{"compound": "MoP", "space_group": "P-6m2", "system": "Li migration by the vacancy mechanism, on Mo's site, paired with a vacancy of Mo", "method": "RPBE on r2SCAN geometries", "remark": "the same calculation in r2SCAN missed its lab check; a structure wasn't relaxed in its final electronic state; a saddle isn't fully relaxed", "activation energy for diffusion with a frozen-in vacancy concentration [eV]": 3.60}
{"compound": "RuSi (ruthenium silicide)", "space_group": "Pm-3m, No. 221", "system": "vacancy-mediated migration of beryllium, on the Si sublattice, in a pair with one Si vacancy", "method": "r2SCAN", "remark": "this method missed its lab check; may not be converged with the cell's size", "activation energy for diffusion with a frozen-in vacancy concentration [eV]": 2.40}
{"compound": "Rh-Al compound RhAl", "space_group": "Pm-3m, No. 221", "system": "vacancy-mediated migration of cadmium, on the Al sublattice, in a pair with one Al vacancy", "method": "optB86b-vdW on r2SCAN geometries", "remark": "the same calculation in r2SCAN missed its lab check", "activation energy for diffusion with a frozen-in vacancy concentration [eV]": 2.10}
{"compound": "Ru-Ti compound RuTi", "space_group": "Pm-3m, No. 221", "system": "vacancy-mediated migration of indium, on the Ti sublattice, in a pair with one Ti vacancy", "method": "r2SCAN", "remark": "this method missed its lab check; an upper bound", "activation energy for diffusion with a frozen-in vacancy concentration [eV]": 2.67}
{"compound": "Ir-Al compound IrAl", "space_group": "Pm-3m, No. 221", "system": "vacancy-mediated migration of copper, on the Ir sublattice, in a pair with one Ir vacancy", "method": "r2SCAN", "remark": "this method missed its lab check; the ideal crystal is unstable in this method; may not be converged with the cell's size; an upper bound", "activation energy for diffusion with a frozen-in vacancy concentration [eV]": 4.88}
{"compound": "TaN (tantalum nitride)", "space_group": "P-62m, No. 189", "system": "vacancy-mediated migration of lithium, on the Ta sublattice, in a pair with one Ta vacancy", "method": "optB86b-vdW on r2SCAN geometries", "remark": "the same calculation in r2SCAN missed its lab check; may not be converged with the cell's size; a structure wasn't relaxed in its final electronic state", "activation energy for diffusion with a frozen-in vacancy concentration [eV]": 4.57}
{"compound": "Ni3Si (nickel silicide)", "space_group": "Pm-3m, No. 221", "system": "vacancy-mediated migration of cobalt, on the Ni sublattice, in a pair with one Ni vacancy", "method": "PBEsol on r2SCAN geometries", "remark": "the same calculation in r2SCAN missed its lab check; an upper bound", "activation energy for diffusion with a frozen-in vacancy concentration [eV]": 1.23}
{"compound": "TiC", "space_group": "Fm-3m", "system": "Rh migration by the vacancy mechanism, on Ti's site, paired with a vacancy of Ti", "method": "optB86b-vdW on r2SCAN geometries", "remark": "the same calculation in r2SCAN missed its lab check; an upper bound; a lower path may be missing", "activation energy for diffusion with a frozen-in vacancy concentration [eV]": 4.30}